First-principles data

r2SCAN meta-GGA run on a-InGaZnO₄ at a low density of 5.24 g/cm³, In atom (bonded to 6 O; to 5 O without the defect; 3.34 Å from the defect) at an O vacancy (charge +2; the missing O was bonded to 2 In and 2 Zn; nearest metals Zn at 2.3 Å, In at 2.5 Å, Zn at 3.1 Å, Ga at 3.3 Å and In at 3.3 Å) (remark: such values missed their lab check, which had only other elements; a learned potential made the glass) finished: ¹¹⁵In NMR quadrupolar coupling parameter C_Q = 309 MHz, asymmetry parameter η of the electric field gradient tensor = 0.71
ωB97M-V//r²SCAN+rVV10 run on amorphous SiO2 with 4.1 OH per nm², etch step (*O)SiF3 + HCl(g) → *OH + SiClF3(g) (HCl breaking the last Si-O back bond; once the site has reacted with 2 HF), at a site where one Si atom starts bonded to F at 1.57, F at 1.57, F at 1.57, O at 1.59 Å, 1.45 nm² cell (remark: not checked against measurements; one patch of a glass that a learned potential made; one site of one small amorphous model; the surface is metastable, as it has a lower form) finished: binding energy of the reactant on the surface before reaction (negative if bound) = -0.49 eV, energy of reaction between the separated reactants and the separated products = 0.69 eV, overall reaction energy at the most favorable site found, separated reactants to separated products = 0.44 eV, reaction energy from the separated reactants to the adsorbed products, before desorption = 0.33 eV